{"formula": "MgRu₂Si₂", "sg": "I4/mmm", "xc": "r2SCAN meta-GGA", "resistivity at 300 K of a square wire 8 nm wide in r2SCAN, with any correction for spin-orbit coupling [μΩ cm]": 45.6, "Drude lifetime of the electrons at 300 K in r2SCAN, with any correction for spin-orbit coupling [fs]": 37.6, "phonon-limited resistivity at 77 K by Ziman's formula in r2SCAN, with any correction for spin-orbit coupling [μΩ cm]": 2.00, "plasma energy in r2SCAN, with any correction for spin-orbit coupling [eV]": 3.00, "rise of the phonon-limited resistivity with temperature at 300 K in r2SCAN, with any correction for spin-orbit coupling [% per K]": 0.380, "ratio of the highest to the lowest resistivity by direction": 1.84}
{"formula": "Ti₂Ge", "sg": "P6₃/mmc", "xc": "r2SCAN+rVV10", "density [g/cm³]": 6.01, "energy above competing phases [meV/atom]": 59, "cohesive energy [eV/atom]": 5.26, "states at Fermi level [per eV per atom]": 0.09}